Simulation summary

Within r²SCAN, Sr2ZrTiO6 (Pmm2) is found to have an average volume per atom of 13.3 Å³ per atom.